First-principles data

LAK ΔSCF on r²SCAN geometries run on amorphous InGaZnO₄, In atom (with a share of the trapped electrons; neighbours O at 2.07 and 2.19 Å; nearest metal Zn at 2.67 Å; 1.97 Å from the defect) at an O vacancy holding one H (charge -1; as H on metal; the missing O was bonded to 3 In and 1 Zn; nearest metals Zn at 1.6 Å, In at 2.0 Å, In at 2.3 Å, In at 2.5 Å and Ga at 3.6 Å) (remark: not checked against measurements; a learned potential made the glass; metals trap two of the electrons, and in HSE06 such forms are almost never as stable as charge +1; without the cell's charged background, about 0.2 eV higher per unit of positive charge) finished: In 3d core-level binding energy shift relative to the In average in the defect-free film = -0.10 eV